Computed values

WPt6Sn (space group P4/mmm) by WC -> density of states within about 0.2 eV of the Fermi energy 0.828 states/eV per atom